DFT results

* [In(C10H13N2O8)(H2O)]⁰(aq), capped trigonal prismatic, singlet, ligand bound by 2 amine N and 4 carboxyl O, protonated at carboxyl O; ligand, in any protonation state: ethylenediaminetetraacetate: B3LYP-D4/C-PCM with no outer waters shortest distance from In to a coordinated carboxyl O atom 2.173 Å, In–O(ligand carboxyl) bond length (max.) 2.419 Å, r_min(In–N_amine) 2.365 Å, maximum In–N_amine distance 2.393 Å, In–O distance to the aqua ligand 2.267 Å